## ferroelectric Pca2_1 HfO2(111) film sandwiched between Ru(0001) electrodes under short-circuit conditions, 6 cation planes thick, hcp Ru strained to fit the film, abrupt single-domain model, polarization counted from cubic fluorite, polarized from bottom to top, with one O vacancy just above cation plane 1 from the bottom (by its place in the cubic fluorite), on a site that is threefold in the bulk, one per 45 Å², neutral cell
RPBE on r²SCAN+rVV10 geometries results
remark: not checked against measurements; the vacancy moved to another sort of site, and these values are for that one
vacancy formation energy (relative to O2 at 0 K, uncorrected): 3.19 eV

## a shorted capacitor of polar (Pca21) Hf0.5Zr0.5O2 (001) between Ti-ended TiN(111) electrodes, 8 cation planes thick, ordered alloy, rock-salt TiN strained to fit the film, abrupt single-domain model, polarization counted from cubic fluorite, polarized from bottom to top, with one O vacancy between cation planes 2 and 3 from the bottom, on a site that is threefold in the bulk, one per 79 Å², neutral cell
PBEsol on r²SCAN+rVV10 geometries results
remark: not checked against measurements; the film became distorted at an interface
vacancy formation energy (relative to O2 at 0 K, uncorrected): 6.30 eV

## wurtzite-phase Al0.67Sc0.33N(0001) layer between two aluminum (111) contacts held at the same potential, 8 cation planes thick, ordered alloy with zigzag chains of the rarer cation, fcc Al strained to fit the film, abrupt single-domain model, polarized from bottom to top, with one N vacancy in the layer of cation plane 6 from the bottom, one per 55 Å², neutral cell
PBEsol with a finer k-mesh on r²SCAN+rVV10 geometries results
remark: not checked against measurements; an electrode reconstructed
vacancy formation energy (relative to N2 at 0 K, uncorrected): 4.43 eV